{"compound": "Ag2AuSb4", "space_group": "C2/m", "system": "with the lattice vectors of Ag2AuIn4", "method": "DFT-PBEsol", "average distance from each atom to its closest neighbor [Å]": 2.777, "average first-shell bond length around the Sb site [Å]": 2.987}
{"compound": "L12 NbRu3", "system": "+2.4% [110] uniaxial strain, lateral dimensions fixed", "method": "DFT-r2SCAN", "average distance from each atom to its closest neighbor [Å]": 2.740, "minimum first-shell distance around Nb [Å]": 2.740, "maximum first-shell Nb–neighbour separation r_max [Å]": 2.806}
{"compound": "LuSbO4", "space_group": "I41/amd", "system": "on the lattice of LuVO4", "method": "DFT-HSE06", "average distance from each atom to its closest neighbor [Å]": 1.889}
{"compound": "Cr7S8", "space_group": "C2/m", "system": "with the lattice vectors of Cr7Se8", "method": "DFT-PBEsol", "average distance from each atom to its closest neighbor [Å]": 2.472, "average first-shell bond length around the S site [Å]": 2.531}